DFT results

[DFT-r2SCAN] B2 LaMg (Pm-3m, #221): DOS at the Fermi level = 1.06 per eV per atom